First-principles data

Within PBE, the (100) surface of BaHfTe3 (space group Pnma) (12.0 Å film) (remark: doubtful: it includes the strain energy of another functional's geometry) is found to have a surface energy of 0.4 J/m².
the (10-11) Li2ZrN2 surface (space group No. 164) (t_film = 5.0 Å) was studied in r2SCAN (remark: doubtful: it includes the strain energy of another functional's geometry), where its surface energy equals 1.4 J/m².
Within r2SCAN, the (111) cubic YSn3 surface (t_film = 10.7 Å) is found to have a surface energy of 0.4 J/m².
The (010) surface of GeSe2 (space group Fdd2) (10.1 Å film) was studied in PW91 (remark: doubtful: it includes the strain energy of another functional's geometry), where its surface energy equals 0.2 J/m².
Within PBEsol+D3, the (0001) surface of trigonal Te (space group P3121) (11.9 Å film) (remark: doubtful: it includes the strain energy of another functional's geometry) is found to have a surface energy of 0.5 J/m².
Within r2SCAN, the (100) TiCd surface (space group No. 129) (t_film = 4.3 Å) (remark: doubtful: it includes the strain energy of another functional's geometry) is found to have a surface energy of 1.6 J/m².
the (100) RhNiAs surface (space group No. 129) (t_film = 8.9 Å) was studied in r2SCAN (remark: doubtful: it includes the strain energy of another functional's geometry), where its surface energy equals 1.7 J/m².
the (100) CSi2 surface (space group No. 44) (t_film = 9.7 Å) was studied in PET-OMat-S (machine-learned potential), where its surface energy equals 1.6 J/m².
Within PET-OMat-S (machine-learned potential), the (10-10) Ta2NbC3 surface (space group No. 164) (t_film = 8.2 Å) is found to have a surface energy of 3.0 J/m².
Within RPBE, the (11-20) PbAs2O6 surface (space group No. 162) (t_film = 10.0 Å) (remark: doubtful: it includes the strain energy of another functional's geometry) is found to have a surface energy of 0.4 J/m².
Within PBEsol, the (110) double perovskite Ba2LiOsO6 surface (t_film = 5.7 Å) is found to have a surface energy of 0.7 J/m².
Within PET-OMat-S (machine-learned potential), the (100) Au3Bi surface (space group No. 59) (t_film = 9.3 Å) is found to have a surface energy of 0.6 J/m².
the (0001) ilmenite-type MgSnO3 surface (t_film = 4.7 Å) was studied in LDA, where its surface energy equals 1.2 J/m².
Within PBEsol, the (11-20) ordered In0.5Al0.5As0.5Sb0.5 surface (space group No. 160) (t_film = 6.5 Å) is found to have a surface energy of 0.6 J/m².
Within r2SCAN, the (001) surface of MgMnGe (space group P4/nmm) (19.3 Å film) (remark: doubtful: it includes the strain energy of another functional's geometry) is found to have a surface energy of 0.9 J/m².
Within optB88-vdW, the (11-20) GaAlNAs surface (space group No. 156) (t_film = 7.1 Å) is found to have a surface energy of 0.3 J/m².